Simulation summary

With r²SCAN, we obtain for monoclinic Ho₅S₇ (#12) an average volume per atom of 22 Å3/atom. With r²SCAN, we obtain for rhombohedral MgAg₁₂Al₆ (#148) a formation enthalpy of -0.1 eV/atom.